Formula	Symmetry	Theory	Volume [Å³ per atom]
BaNiGeO	P4/nmm, No. 129	r2SCAN+rVV10	18